DFT results

r2SCANh run on Ag2HgGeSe3S (P1) finished: εs = 13.6
r2SCANh run on RbTbO2 (R-3m) finished: εs = 14.4
r2SCAN+U, with HSE06's ε∞ run on LiMnVF6 (P321) finished: εs = 7.3
r2SCANh run on cubic BaSnO3 (Pm-3m) finished: εs = 17.4; vs experiment: static permittivity = 18 (cubic perovskite)
HSEsol run on Cd3BeTe4 (I-42m) finished: εs = 9.8
HSEsol run on MgHgCd2Se4 (I-42m) finished: εs = 10.2
r2SCAN run on chalcopyrite CdSnP2 finished: εs = 13.5; vs experiment: static permittivity = 11.8 (chalcopyrite)
r2SCANh run on HoAlO3 (Pnma) finished: εs = 15.6
HSEsol run on TlCl2 (I41/a) finished: εs = 11.9
HSEsol run on Mg3CdS4 (P-43m) finished: εs = 6.7
r2SCAN run on chalcopyrite CuGaS2 (I-42d) finished: εs = 9.7; vs experiment: static permittivity = 7.6
r2SCANh run on Li5ReN4 (Pmmn) finished: εs = 7.9
r2SCAN run on NaNbO(P2O7) (P21/c) finished: εs = 7.3
r2SCANh run on orthorhombic LaScO3 (Pnma) finished: εs = 28.2; vs experiment: static permittivity = 30 (298 K)
r2SCAN+U, with HSE06's ε∞ run on calcite-type FeBO3 finished: εs = 13.9
r2SCAN, with HSE06's ε∞ run on Sr3Cu2O4Cl2 (I4/mmm) finished: εs = 10.1
r2SCAN+U, with HSE06's ε∞ run on Bi2MgMnO6 (C2/c) finished: εs = 43.9
r2SCANh run on LaAsO4 (I41/a) finished: εs = 13.8
r2SCANh run on In2TeO6 (P321) finished: εs = 11.0
r2SCAN+rVV10 run on Ga4SnSb2Se (I-42m) finished: εs = 18.1
r2SCANh run on huntite-type YGa3(BO3)4 (R32) finished: εs = 13.3
HSE06 run on YInO3 (Pnma) finished: εs = 37.5; vs experiment: YInO3 (hexagonal, P63cm): static permittivity = 10 (298 K, impedance analysis)
r2SCAN+U run on Mo2O4(P2O7) (Pnma) finished: εs = 7.6
r2SCAN0 run on takedaite (Ca3(BO3)2) finished: εs = 9.6
r2SCAN run on Cs2Li3GaO4 (Ibam) finished: εs = 11.8
PBE0 run on Sr4Hf3TiO12 (P-1) finished: εs = 73.3
r2SCAN+U+rVV10, with HSE06's ε∞ run on YMoO3 (Pnma) finished: εs = 18.1
r2SCAN+U, with HSE06's ε∞ run on SrV4O9 (P4/n) finished: εs = 7.1
r2SCAN run on SrZnO2 (Pnma) finished: εs = 13.0
r2SCAN+rVV10 run on ScSbTe3 (Pnma) finished: εs = 27.0
PBE0 run on BaCaDy4O8 (Pmc21) finished: εs = 21.4
r2SCAN0 run on NaAg2GaF6 (P21/c) finished: εs = 7.3